Computed values

We ran RPBE on NiAs-type IrSn (P63/mmc) (remark: not checked against measurements) and found that its (ħω_p,a)² is 42.8 eV² and its c-axis Drude plasma energy squared is 24.6 eV². When an O atom (bonded to 4 Zn at 1.92 to 2.02 Å) in amorphous ternary oxide containing indium and zinc in a mole ratio of 1 to 3 (quenched, defect-free, sample ID 1) is calculated with HSE06 on r²SCAN geometries (remark: such values missed their lab check; a learned potential made the glass), the NQCC C_Q for ¹⁷O is 2.21 MHz.